formula, symmetry, system, theory, result
rhombohedral InScGaAlSe6, "R3, No. 146", -, SevenNet-0 (machine-learned potential), energy of formation -0.80 eV per atom
tetragonal FeMn2CSi, "P4/mmm, No. 123", -, PET-OMat-S (machine-learned potential), bulk modulus 219 GPa
HfTe5, -, "sheet, both in-plane lattice constants changed by -1.5%", PBE, "mean in-plane stress, positive in tension -1.101 N/m"
orthorhombic K3Ni2O4, "Cmcm, No. 63", -, PBE+U, largest spin moment on one atom 1.040 μB